First-principles data

* Cu3In (P63/mmc), (0001) surface, 8.6 Å film: DFT (PBEsol) near-Fermi-level density of states (DOS, window half-width ≈ 0.2 eV) 0.377 states/eV per atom
* MnCu₂Ga (P4/mmm, No. 123), Pb_{Ga} center, 1 in 8: r2SCAN meta-GGA unit-cell parameter a 3.760 angstrom, c lattice constant 3.742 angstrom, mean distance between the dopant and its 12 nearest neighbours 2.747 angstrom, volumetric strain based on volume per atom 3.150 %
* La2Ni (C2/m), (110) surface, 10.5 Å film: HSE06 hybrid DFT near-Fermi-level density of states (DOS, window half-width ≈ 0.2 eV) 0.942 states/eV per atom
* Nb₅Cu₄Si₄ (I4/m, No. 87): BEEF-vdW near-Fermi-level density of states (DOS, window half-width ≈ 0.4 eV) 0.344 states/eV per atom
* MgPtSn (P-62m), (10-10) surface, 17.2 Å film: MS-PBEl (remark: doubtful: it includes the strain energy of another functional's geometry) surface energy 1.23 J m⁻²
* Na₂HOBr (P2₁/m, No. 11): HSE06 hybrid DFT computed bandgap energy 4.76 eV
* awaruite (Ni₃Fe), Ge_{Ni} center, 1 in 24: r2SCAN meta-GGA unit-cell parameter a 3.526 angstrom, mean distance between the dopant and its 12 nearest neighbours 2.522 angstrom, volumetric strain based on volume per atom 0.996 %
* ErSF(100) (P4/nmm, No. 129), 5.6 Å film: DFT (PBEsol) (remark: not the ground state) surface energy 0.70 J m⁻²
* BeCdZn₂S₄ (Cm, No. 8), V_{Be}⁰ center (site 2 of 2), 32-atom cell, from the pure elements: r2SCAN+D3(BJ)-ATM (remark: doubtful: it includes the strain energy of another functional's geometry) ΔE_f 4.25 eV
* HfRuPtSi₂(100) (I4̄m2, No. 119), 3.9 Å film: HSE06 hybrid DFT (remark: doubtful) near-Fermi-level density of states (DOS, window half-width ≈ 0.2 eV) 0.279 states/eV per atom
* PdCu₃(0001) (P6₃/mmc, No. 194), 8.4 Å film: MACE-MPA-0 (machine-learned potential) surface energy 1.27 J m⁻²
* Ca₂ZrSnN₄ (P2/m, No. 10): r2SCAN meta-GGA unit-cell parameter a 5.761 angstrom, unit cell dimension b 3.300 angstrom, c lattice constant 5.947 angstrom, mass per unit volume 5.403 g cm⁻³, mean nearest-neighbour (NN) spacing 2.300 angstrom, conventional unit cell angle β 109.8 deg
* Ag₃CuIn(100) (Pnma, No. 62), 10.5 Å film: r2SCAN meta-GGA near-Fermi-level density of states (DOS, window half-width ≈ 0.2 eV) 0.299 states/eV per atom
* TlTaSe₃(001) (Pnma, No. 62), 22.1 Å film: r2SCAN+D3(BJ)-ATM surface energy 0.25 J m⁻²
* La3PdSn3Ge2 (P-62m), (10-10) surface, 13.2 Å film: HSE06 hybrid DFT (remark: doubtful: the cells may differ in a second way, such as a distortion that only some of them made, so their differences needn't come from the stated change) near-Fermi-level density of states (DOS, window half-width ≈ 0.2 eV) 0.381 states/eV per atom
* USeO₅ (P2₁/m, No. 11), 2D sheet, 1 layer: r2SCAN+D3(BJ)-ATM (remark: doubtful) CBM effective mass 7.35 m0
* TiMoAl₂(100) (Imm2, No. 44), 12.2 Å film: r2SCAN meta-GGA E_vac − E_F 4.04 eV
* CaMgCu (P21/c): DFT (PBEsol) minimum optical phonon frequency ω_min at the Γ point (imaginary modes negative) 80.90 cm^-1
* La₆P₅S (C2/m, No. 12): HSE06 hybrid DFT near-Fermi-level density of states (DOS, window half-width ≈ 0.4 eV) 0.169 states/eV per atom
* BaHfAs₂O₈ (P3̄, No. 147), Bi_{As} center, 1 in 6: WC (remark: doubtful: it includes the strain energy of another functional's geometry) energy of substitution 3.33 eV
* Zr₃Au₃Cu₂(101̄0) (P6̄2m, No. 189), 17.8 Å film: DFT (PBEsol) surface energy 1.84 J m⁻²
* BiAt (C2/m, No. 12): r2SCAN+rVV10 computed largest E_g near the Fermi energy 0.499 eV, computed HOMO-LUMO energy gap ΔE_HL 0.499 eV
* Sr₂Au₃Zn₄Sn (P4̄m2, No. 115), V_{Au}⁰ center (4-fold site), 30-atom cell, from the pure elements: HSE06 hybrid DFT (remark: doubtful: it includes the strain energy of another functional's geometry) ΔE_f 1.00 eV
* ScAsTe (Pnma): DFT-LDA (remark: doubtful: it includes the strain energy of another functional's geometry) formation energy from the elements -1.07 eV atom⁻¹
* Mg₂Cd₄SeS₄Te (Cm, No. 8): HSE06 hybrid DFT average distance between Se and its 4 nearest neighbours 2.631 angstrom, average distance between S and its 4 nearest neighbours 2.543 angstrom
* HfTa₂Nb₂ (R3̄m, No. 166), V_{Nb}⁰ center, 35-atom cell, from the pure elements: HSE06 hybrid DFT (remark: doubtful: it includes the strain energy of another functional's geometry) ΔE_f 1.64 eV
* Y₂Fe₂CSn₂(010) (C2/m, No. 12), 8.1 Å film: r2SCAN meta-GGA (remark: doubtful) surface energy 1.36 J m⁻²
* CuIn₂Sb₂ (P2₁/c, No. 14): rev-vdW-DF2 near-Fermi-level density of states (DOS, window half-width ≈ 0.2 eV) 0.360 states/eV per atom
* Sn₄PtS₁₀ (C2/m, No. 12): r2SCAN+D3(BJ) formation energy from the elements -0.58 eV atom⁻¹
* Sc₆ZnIn (P4/mmm, No. 123), V_{In}⁰ center, 32-atom cell: r2SCAN meta-GGA average outward relaxation of the first-neighbor shell around the defect -0.018 angstrom, maximum displacement of a host atom from its unrelaxed position 0.321 angstrom
* KNaLaNbO5 (P4/nmm): CAM-B3LYP computed largest E_g near the Fermi energy 8.175 eV, computed HOMO-LUMO energy gap ΔE_HL 8.175 eV
* scheelite-type NaReO₄: DFT (PBEsol) mean atomic volume 13.9 A^3/atom